Simulation summary

1. Al2 B2 Ni1 (space group P4/mbm): optB86b-vdW density of states within about 0.2 eV of the Fermi level 0.305 states/eV per atom
2. Ni4 Re1 Y1 (space group F-43m), on the lattice of YMnNi4: r2SCAN+rVV10 net magnetic moment 0.7 μB/atom